Computed values

compound & case & method & remark & infrared intensity (per cell, field normal to the surface) [km/mol] \\
\hline
(001) facet of monoclinic HfO$_2$ hydroxylated to 7.6 bridging OH sites per nm² & band of the Hf-Cl stretch of Cl bonded to Hf (2 modes per cell) at the reacting site after the step O-H* + HfCl4 → O-HfCl3* + HCl, computational cell 1.1 nm² in area & r2SCAN+rVV10 & not checked against measurements; the product may have lower forms & 22 \\
a-SiO$_2$ terminated by OH at an areal density of 4.1 nm⁻² & band of the antisymmetric Si-O stretch of O bonded to two Si (one mode per cell) at the reacting site before the step O-H* + O-SiCl3* → (O)2SiCl2* + HCl (earlier: SiCl4 binds at O-H and loses Cl as HCl), computational cell 1.5 nm² in area & PBEsol & not checked against measurements; one small patch, and a learned potential made the glass & 110 \\
Si(100)-(2×1):H with one H bonded to each Si of every dimer & band of the N-C stretch of CH2 bonded to C and N (mixed with the N-C stretch of CH3 bonded to N; skeletal bend at Hf bonded to three N and Si; the higher in wavenumber of 2 such; 3 modes per cell) at the reacting site after the step Si-H* + Hf(NEtMe)4 → Si-Hf(NEtMe)3* + HNEtMe, computational cell 1.2 nm² in area & r2SCAN+rVV10 & not checked against measurements; this method's intensities are noisy on Si and Ge, and weak ones by twofold or more; the product may have lower forms & 21 \\
NH$_2$/NH-terminated β-Si$_3$N$_4$(0001) (6.0 NH$_2$ nm⁻², 6.0 NH nm⁻²) & band of the rock of CH3 bonded to N (mixed with the antisymmetric deformation of CH3 bonded to N; the highest in wavenumber of 4 such; one mode per cell) at the reacting site after the step N-H* + SiMe2(NMe2)2 → N-SiMe2(NMe2)* + HNMe2, computational cell 1.5 nm² in area & r2SCAN+rVV10 & not checked against measurements; the product may have lower forms & 11 \\